Crystal & Space group & System & Functional & Mean distance to the nearest neighbour [Å] & Distance between the film's outermost nuclei [Å] & Shortest distance between two atoms [Å] \\
\hline
Hf$_2$Pt$_3$Pd (110) surface & No. 99 & 9.7 Å thick layer & r2SCAN meta-GGA & 2.707 & 7.172 & 2.663 \\
Cu3Si & Pm-3m & (111) surface, 10.4 Å film & r2SCAN meta-GGA & 2.508 & 8.425 & 2.474 \\
WIr$_3$Co$_2$ (110) surface & No. 12 & 10.1 Å thick layer & r2SCAN meta-GGA & 2.522 & 9.154 & 2.416 \\
YbAgBi (10$\bar{1}$0) surface & No. 186 & 8.3 Å thick layer & r2SCAN meta-GGA & 2.939 & 7.059 & 2.827 \\
Zr$_2$NbAg (110) surface & No. 123 & 7.2 Å thick layer & r2SCAN meta-GGA & 2.878 & 4.777 & 2.828 \\
AuSb & Pnma & (100) surface, 12.3 Å film & GGA-PBEsol & 2.767 & 10.60 & 2.729 \\
CsInBr$_2$ (001) surface & No. 15 & 13.3 Å thick layer & GGA-PBEsol & 3.082 & 10.22 & 2.889 \\
Sc2AuGa3 & P3m1 & (11-20) surface, 4.3 Å film & r2SCAN meta-GGA & 2.701 & 2.627 & 2.664 \\